DFT results

r2SCAN on r2SCAN+rVV10 geometries gives a surface Mo atom (bonded to 10 Mo, and to 2 C of the adsorbate; 0.1 Å above the adsorbate-free surface's top heavy atom) beside reacted PhSH (split into C6H5S (on Mo) and H (on Mo)) on bare Mo(110) slab (surface coverage 0.89 nm⁻²) (remark: other products may be lower) a ground-state q_Bader(Mo) of 0.28 e and a Bader charge of Mo with the core hole (hole charge included) of -0.18 e.